Simulation summary

formula & symmetry & system & theory & remark & result & observed \\
\hline
BiSbSe3 & - & P_Se (next to 3 Sb) in a sheet, 1 of 21 replaced & HSEsol & doubtful & ionization energy 5.94 eV & - \\
SnSi5Ge6 & No. 6 & Al_Si (site 4 of 5), 1 of 10 replaced & DFT (LDA) & doubtful: it includes the strain energy of another functional's geometry & substitutional energy 0.24 eV & - \\
Sn2SSe3 & Cm & sheet, 2 layers & r²SCAN+D3(BJ) & - & hole eff. mass (directional harmonic avg.) 0.380 m0 & - \\
GaInP2 (100) surface & No. 31 & 8.1 Å thick film & DFT (LDA) & - & electron affinity 3.96 eV & - \\
beta-Ga2O3 & C2/m & (100) surface, 17.9 Å film & HSE06@PBE & - & calculated band gap 3.96 eV & bulk Ga2O3 (β, C2/m): optical gap = 4.7 eV (single crystal, (100) face, UV transmission) \\
ZnMgI4 & No. 10 & two-dimensional (2D) nanosheet, 1L & PBEsol+D3(BJ) & - & electron band mass 0.67 m0 & - \\
MgCdZn2O4 & I4/mmm & - & DFT-PBE & doubtful: so small a gap may close between the k-points & calculated band gap 0.04 eV & - \\
GaCo3Ti2 & No. 194 & - & DFT (LDA) & doubtful: it includes the strain energy of another functional's geometry & enthalpy of formation -0.45 eV atom⁻¹ & - \\
LiNaCl2 & No. 166 & - & DFT-PBEsol & - & calculated direct band gap 5.466 eV & - \\
Ta2W2Mo2As5P & Cm & - & DFT (LDA) & - & calculated band gap 0.00 eV & - \\
MoPI & No. 186 & two-dimensional (2D) nanosheet, layer count 5 & PBE+D3(BJ) & doubtful & WF 5.20 eV & - \\
SnCdPbTe3 (11-20) surface & No. 156 & 4.4 Å thick film & DFT-PBEsol & - & ionization energy 4.91 eV & - \\
GeP & No. 12 & two-dimensional (2D) nanosheet, 1L & PET-OMat-S+D3(BJ) (machine-learned potential) & - & energy of cleavage 0.40 J m⁻² & - \\
cubic GaN (110) surface & - & 9.6 Å thick film & PBE0@PBE & - & electron affinity 3.53 eV & GaN (wurtzite, P63mc): electron affinity = 4.1 eV (298 K) \\
AgInTe2 & R-3m & Mg substituting for In, 1 in 7 & DFT (LDA) & - & average DOS within approximately ±0.4 eV of the Fermi level 0.499 states/eV per atom & - \\
Te & - & film, in (100) orientation,, thickness ~11 Å, Se replacing the outermost Te atoms & DFT-PBEsol & - & mean distance to the closest neighbouring atom 2.806 Å; out-of-plane distance between the outermost atoms 7.776 Å; distance from a substituent to the closest unsubstituted atom of the slab 2.721 Å & - \\